Computed values

Task: estimate the PBEsol result for WMo (Amm2).
Answer: calculated band gap 0.00 eV

Task: estimate the PBEsol result for NaTl-type CdLi (Fd-3m, no. 227).
Answer: bulk modulus 43 GPa

Q: What does LAK give for In2O2Te (I4/mmm, no. 139)?
A: The energy of formation is -1.15 eV per atom.

Q: What does PBE give for SnCu2SiO4 (P-3m1, no. 164)?
A: The density of states within about 0.2 eV of the Fermi level is 0.307 states/eV per atom.